formula & space group & case & functional & remark & result \\
\hline
BaPd$_{3}$Ge & Imma & Au$_{\mathrm{Pd}}$ (site 2 of 2), 1 in 18 & DFT (r2SCAN) & - & a-axis length 5.787 Å; b 9.440 Å; unit cell dimension c 8.035 Å; average distance from the impurity site to the 6 nearest atoms 2.748 Å; lattice volume change on a per-atom basis 0.731 % \\
Sr$_{2}$Pt$_{3}$AgSn$_{4}$ & P-4m2 & Ni$_{\mathrm{Pt}}$ (4-fold site), 1 in 12 & WC & - & D(E) averaged from about 0.4 eV below to about 0.4 eV above E$_{F}$ 0.474 states/eV per atom \\
SrIrGe$_{3}$ & I4mm & (1 0 0) face, 11.1 Å film & r2SCAN+SOC & - & work function φ 3.95 eV \\
InAlTe2 & R3m & (11-20) surface, 4.1 Å film & BEEF-vdW & - & ionization potential (IP) 5.52 eV \\
AlSiTe & R-3m & - & DFT (LDA) & doubtful: it includes the strain energy of another functional's geometry & formation enthalpy -0.22 eV per atom \\
Ba$_{2}$CrNbO$_{6}$ & Fm-3m & - & DFT (PBEsol) & not the ground state & max. atomic spin moment m$_{s}$ 2.388 μB \\
Ta$_{6}$NbMo & Cmmm & - & r2SCAN+rVV10 & - & D(E) averaged from about 0.4 eV below to about 0.4 eV above E$_{F}$ 1.197 states/eV per atom \\
BaAu3Si & R3 & - & DFT (PBEsol) & - & a-axis length 6.767 Å; unit cell dimension c 8.540 Å \\
CrF$_{5}$ (chromium(V) fluoride) & Pbcm & - & DFT (r2SCAN) & - & calculated maximum gap around the Fermi energy 1.032 eV; calculated E$_{LUMO}$ − E$_{HOMO}$ 0.597 eV \\
Ru$_{2}$PtGa$_{3}$ & - & (010) slab, about 13 Å thick ({110} on the underlying cubic axes), with Cu for the outermost Ru & DFT (PBEsol) & doubtful & D(E) averaged from about 0.2 eV below to about 0.2 eV above E$_{F}$ 0.443 states/eV per atom \\
RhPdZnGa & P4mm & (1 1 0) face, 10.7 Å film & TASK & - & D(E) averaged from about 0.2 eV below to about 0.2 eV above E$_{F}$ 0.286 states/eV per atom \\
Ca$_{2}$Ag & I4/mcm & - & DFT (r2SCAN) & - & D(E) averaged from about 0.4 eV below to about 0.4 eV above E$_{F}$ 0.725 states/eV per atom \\